Computed values

At the transition-state theory on optB88-vdW//r2SCAN+rVV10 level, the reaction [C2H5O]* + MoF6 → F* + [C2H5O]MoF5 at a full inhibitor layer of ethanol (bound by EtOH + OH* → C2H5O* + H2O; 5.4 per nm²), less one molecule per cell, on a-Al₂O₃ with a surface OH coverage of 7.2 per nm² (1.11 nm² surface unit cell, gas-phase pressure of 10 Pa) (remark: not checked against measurements; from a constrained structure, not a true saddle; one patch of a glass that a learned potential made; the slab has a lower form; with estimated vibrations) shows a log10 of the reactive sticking probability at 400 °C of -1.7.
According to transition-state theory on r2SCAN+rVV10, the reaction [C4H9S]* + InMe3 → Me* + [C4H9S]InMe2 (InMe3 = trimethylindium) at a full inhibitor layer of butanethiol (bound by BuSH → C4H9S* + ½ H2; 5.6 per nm²) on bare TiN(100) surface (1.78 nm² surface unit cell, gas-phase pressure of 10 Pa) (remark: not checked against measurements; from a constrained structure, not a true saddle; the constraint may raise the top; the reference layer relaxed to a lower form; with estimated vibrations) has a log10 of the reactive sticking probability at 250 °C of -21.0.